Calculated properties

Task: estimate the r2SCAN+rVV10 result for ZB AlN containing 16.7% gallium and 16.7% yttrium (cation basis) (0 GPa, Al32Ga8Y8N48 quasirandom supercell, single configuration).
Answer: CN_eff(Al) 4.0, mean bond length of aluminum atoms 1.907 Å, CN_eff(Y) 4.0, mean bond length of yttrium atoms 2.208 Å, CN_eff(Ga) 4.0 and mean bond length of gallium atoms 1.967 Å